## (010) LaP5Y4 surface [Immm], 11.4 Å thick film
DFT (r2SCAN) results
surface energy: 0.74 J/m2

## YCo4Sn6 [I-42m], (001) surface, 9.3 Å film
DFT (LDA) results
work function: 4.85 eV